{"compound": "In-Ga-Zn oxide (amorphous, 3:2:1 metal atomic ratio)", "system": "In atom (bonded to 6 O; 2.78 Å from the defect) at interstitial H (charge +1; as a hydroxyl; nearest metals In at 2.6 Å, Ga at 2.6 Å, In at 2.8 Å, In at 3.1 Å and In at 3.1 Å)", "method": "HSE06 on r²SCAN geometries", "remark": "such values missed their lab check, which had only other elements; a learned potential made the glass; includes a lasting rearrangement of the glass; the sign means little, as η is near 1", "¹¹⁵In nuclear quadrupole coupling constant (C_Q) [MHz]": 164}
{"compound": "amorphous In-Ga-Zn oxide (In:Ga:Zn = 2:1:2)", "system": "In atom (bonded to 5 O; 3.48 Å from the defect) at an O vacancy (charge +2; the missing O was bonded to 2 Ga and 1 Zn; nearest metals Zn at 2.1 Å, Ga at 2.3 Å, Ga at 2.8 Å, Zn at 3.1 Å and In at 3.1 Å)", "method": "HSE06 on r²SCAN geometries", "remark": "such values missed their lab check, which had only other elements; a learned potential made the glass", "¹¹⁵In nuclear quadrupole coupling constant (C_Q) [MHz]": -187}